HfB2 (P6/mmm), Cr migration by the interstitial mechanism by r2SCAN meta-GGA → magnetic moment of Cr (in the lowest state) 2.04 μB, relaxation volume (in the lowest state) 25.9 Å³, shortest Cr-B distance (in the lowest state) 1.95 Å